[r2SCAN on r2SCAN+rVV10 geometries] clean (-111) face of HfO2 in the monoclinic phase, surface Hf atom (bonded to 6 O, and to As of the adsorbate; 1.1 Å below the adsorbate-free surface's top heavy atom) beside intact adsorbed AsH3, adsorbate coverage of 0.76 per nm²: Bader charge of Hf (ground state) = 2.61 e, Bader charge of Hf (with the core hole, counting its charge) = 2.71 e